- hcp Ru bicrystal boundary of symmetric tilt type, GB plane (20-23), tilt axis [1-210]: r2SCAN meta-GGA nearest-neighbor Ru-Ru distance (shortest) 2.28 Å